r²SCAN predicts that In18MoN20 (space group #31) has a modulus of rigidity (G) of 51 GPa and a Young's modulus of elasticity of 135 GPa. PBE0 predicts that CaPbLaOF5 (space group #156) has an enthalpy of formation of -3.5 eV per atom. r²SCAN predicts that the Ti5Si4(201) surface (space group #92) has a workfunction of 4.2 eV. r2SCANh predicts that Ag32O16N16SeS7 (space group #1) has a mean atomic volume of 15 Å3/atom. r²SCAN predicts that LaRuH5 (space group #71) has a calculated band-gap energy of 1.1 eV. r2SCAN+rVV10 predicts that Si2Se3S (space group #5) has a theoretical density of 3.65 g cm⁻³, an energy above the convex hull of competing phases of 10 meV/atom and an energy of cohesion of 4.02 eV per atom. r2SCAN+rVV10 predicts that KLa2GdO4I2 (space group #123) has a mean atomic volume of 23 Å3/atom. r2SCAN+U+rVV10 gives the Lu2Cu2O5(101) surface (space group #33) (remark: may be polar) a surface energy σ of 1.6 J/m². HSE gives NbCl5 (space group #12) a calculated direct band gap of 3.33 eV. In experiments on it, the band gap is 2.7 eV. r2SCAN+rVV10 gives RuTeS (space group #61) a bulk modulus B_0 of 145 GPa. r²SCAN gives PbTi2O6 (space group #12) a mean atomic volume of 12 Å3/atom. r2SCAN+rVV10 predicts that SbAsTe3 (space group #12) has a theoretical density of 6.12 g cm⁻³, an energy above the convex hull of competing phases of 16 meV/atom and an energy of cohesion of 2.73 eV per atom.